cubic CoGaSn intermetallic in F-43m, cubic / r²SCAN / stiffness matrix element C11: 182 GPa / stiffness matrix element C12: 90.2 GPa / stiffness matrix element C44: 47.2 GPa
ErAu3 in Pmmn / r²SCAN / stiffness matrix element C11: 180 GPa / stiffness matrix element C12: 90.6 GPa / stiffness matrix element C13: 92.7 GPa / stiffness matrix element C22: 138 GPa / stiffness matrix element C23: 108 GPa / stiffness matrix element C33: 199 GPa